First-principles data

formula & symmetry & case & theory & defect formation energy [eV] \\
\hline
ordered Mg$_{0.5}$Zn$_{0.5}$TiPd$_2$ & R$\bar{3}$m, No. 166 & neutral vacancy on the Pd sublattice (8-fold site), 32-atom cell, chemical potentials of the pure elements & PET-OMat-S (machine-learned potential) & 1.7 \\
Mn$_2$PtNi$_5$ & Pbam, No. 55 & neutral Pt on the Mn site, 32-atom cell, chemical potentials of the pure elements & DFT (PBEsol) & 0.7 \\